Calculations on Zr on W's site in amorphous Ni55W45 (mean over sites) with DFT (r2SCAN) (remark: not checked against measurements; a learned potential made the glass; only 1 site gave a value; sites were chosen for an easy hop of the host's atom) yield a vacancy binding energy, Eb, with a neighbouring W vacancy (positive if attractive) of 0.45 eV.
Calculations on Ta on W's site in amorphous W39Si23N38 (mean over sites) with DFT (r2SCAN) (remark: not checked against measurements; a learned potential made the glass; sites were chosen for an easy hop of the host's atom) yield a vacancy binding energy, Eb, with a neighbouring W vacancy (positive if attractive) of -0.14 eV, a vacancy-mediated migration barrier into an adjacent W vacancy of 1.40 eV and a difference in vacancy-mediated diffusion activation energy from W self-diffusion, taken as barrier difference less vacancy binding energy of 0.08 eV.